short-circuited TiB2(0001)/Hf0.5Zr0.5O2(001)/TiB2(0001) capacitor with a polar Pca2_1 film and Ti-terminated electrodes, 8 cation planes thick, ordered alloy, AlB2-type TiB2 strained to fit the film, abrupt single-domain model, polarization counted from cubic fluorite, polarized from bottom to top, with one O moved from the film's outermost layer into the electrode at the bottom interface, one per 79 Å², neutral cell; r2SCAN+rVV10 (remark: this method missed its lab check; includes a change in the film far from the defect); energy to transfer that O atom into the electrode: 7.54 eV
alpha-quartz silicon dioxide, C replacing Si next to Mg replacing Si, lowest formation energy configuration for each q; DD-r2SCAN (remark: the supercell may bias an open shell's anisotropy; not checked against measurements); minimum principal component of the elastic dipole tensor, charge state -1, Fermi level at the valence band maximum (positive for expansion): -3.5 eV; intermediate principal value of the elastic dipole tensor (positive = expansive) for charge state -1, Fermi level at the VBM: 2.6 eV; maximum eigenvalue of the elastic dipole tensor P_ij for q = -1 and E_F = E_VBM (positive = expansive): 9.5 eV
clean silicon (111) surface with a 2×2 array of adatoms, reaction In(CH3)3(g) → In(CH3)2* + CH3* (dissociative adsorption; In(CH3)2 goes to the Si rest atom and CH3 to the Si adatom) at an adatom and the nearest rest atom (bare Si and bare Si), 1.54 nm² surface cell; RPBE//r2SCAN+rVV10 (remark: r2SCAN+rVV10 missed its lab check on barriers); forward reaction barrier from the adsorbed state: 0.04 eV; ΔE‡ measured from the infinitely separated reactants: -0.16 eV; backward reaction barrier: 1.72 eV
gas-phase protolysis Ni(EtCp)2 + HCOOH → Ni(EtCp)(HCOO) + EtCpH, EtCpH: 1-ethylcyclopentadiene; ωB97X-D3(BJ); length of the newly formed Ni–O bond in the first product: 2.06 Å; Mayer bond order of the new Ni-O bond in the first product: 0.93; Ni Hirshfeld charge (first product): 0.32 e; length of the new hydrogen–carbon bond in the second reaction product: 1.11 Å; Mayer bond order between the newly bonded H and C atoms in the second product: 0.92
baddeleyite-type hafnium dioxide, Mg replacing Hf next to Ti replacing Hf, spin-polarized, total moment 1 μB at charge state -1 and 0 μB at charge state -2; r2SCAN meta-GGA (remark: one charge is never the lowest (negative U); from an extrapolated curve; such values missed their lab check); E_rel (q = -1, from the q = -2 geometry): 0.83 eV; electron–phonon coupling strength (Huang–Rhys factor) in charge state -1, from the geometry of charge state -2: 28
amorphous In-Ga-O with In:Ga = 2:1, O atom (bonded to 3 In and 1 Ga; 3.25 Å from the defect) at an O vacancy (charge 0; the missing O was bonded to 2 In and 2 Ga; nearest metals In at 1.8 Å, Ga at 1.8 Å, In at 2.1 Å, Ga at 2.3 Å and Ga at 3.7 Å); r2SCAN meta-GGA (remark: such values missed their lab check; a learned potential made the glass); ¹⁷O NMR quadrupolar coupling parameter C_Q: 2.43 MHz; quadrupolar asymmetry parameter η_Q: 0.56
diamond (carbon), substitutional Ge next to substitutional Mg, spin-polarized, total moment 1 μB at charge state -1 and 0 μB at charge state -2; r2SCAN meta-GGA (remark: it has rearranged away from the named sites; the pair isn't bound at some charges; one charge would lose its carrier to a band; such values missed their lab check); emission linewidth at 0 K for hole capture by the -2 charge state: 0.32 eV
β-Si3N4(0001) with 6.0 NH2 and 6.0 NH per nm², after 4.0 exchanges per nm² of NH2 for F, one impact of a neutral 25 eV Ar atom, incident along the normal, on a line that passes 1.43 Å from F 0.2 Å below the top and 1.64 Å from H 0.8 Å below the top, slab at 0 K, depths below the host's highest atom, negative above it; r2SCAN molecular dynamics (remark: one trajectory, not a mean); rise in potential energy 41.9 fs into the simulation: 11.78 eV; rise in potential energy 64.4 fs into the simulation: 16.78 eV; rise in potential energy 120.1 fs into the simulation: 12.73 eV; rise in potential energy 165.5 fs into the simulation: 7.62 eV; rise in potential energy 202.3 fs into the simulation: 8.80 eV; rise in potential energy 237 fs into the simulation: 6.46 eV